Simulation summary

When Ba3TiO5 in I4/mcm (at 16 GPa) is calculated with DFT-PBEsol (remark: doubtful), the hole effective mass (harmonic mean over directions) is 1.118 m₀.
We ran PBE+D3(BJ) on ZnPbI4 in R-3m (remark: without LO-TO splitting) and found that its top zone-centre optical mode is 153 cm⁻¹.
When RhRu in P2/m is calculated with DFT-PBE, the a-axis lattice constant is 6.401 Å, the length of lattice vector b is 2.724 Å, the c-axis lattice parameter is 6.415 Å, the mass per unit volume is 12.16 g/cc, the mean nearest-neighbour distance is 2.636 Å and the angle between the a and c axes of the conventional cell is 94.85 degrees.
We ran SevenNet-0 (machine-learned potential) on Pb3Cd3STe5 in Pmmm (remark: without LO-TO splitting) and found that its top zone-centre optical mode is 116 cm⁻¹.
We ran DFT-PBEsol on AgCo4 in C2 and found that its heat of formation is 0.26 eV per atom.
When ZnCsBr3 in P6_3/mmc is calculated with PET-OMat-S (machine-learned potential), the G_VRH is 4.00 GPa, the VRH-averaged elastic modulus E is 10.76 GPa, the elastic stiffness constant C11 is 18.62 GPa, the elastic stiffness constant C12 is 7.60 GPa, the elastic stiffness constant C13 is 4.23 GPa and the elastic stiffness constant C33 is 36.89 GPa.
When CsCl-type RuSi in Pm-3m is calculated with DFT-PBEsol, the N(E) within ~0.2 eV of EF is 0.116 states/eV per atom, the G_VRH is 120.5 GPa, the VRH-averaged elastic modulus E is 315.9 GPa, the elastic stiffness constant C11 is 539.9 GPa, the elastic stiffness constant C12 is 147.7 GPa and the elastic stiffness constant C44 is 86.02 GPa.
In the lab, IrBaO3 (9R, C2/m) shows a saturation moment per atom of 0.006 μB (single crystal, weak ferromagnetism, approximate, below Tc). We ran RPBE on cubic perovskite IrBaO3 (remark: doubtful) and found that its magnetization M is 0.18 μB per atom.